DFT results

compound & space group & functional & elastic constant C44 [GPa] & Poisson's ratio (Hill average) & longitudinal speed of sound in a polycrystal [km/s] & transverse speed of sound in a polycrystal [km/s] & elastic Debye temperature [K] & measured \\
\hline
Cd3Hg3S5Te & P3m1 & Stillinger-Weber (force field) & 25.02 & 0.305 & 3.908 & 2.069 & 231.5 & - \\
cubic lanthanum dihydride & - & DFT-r2SCAN & 51.45 & 0.259 & 4.694 & 2.678 & 358.1 & Debye temperature 243 K \\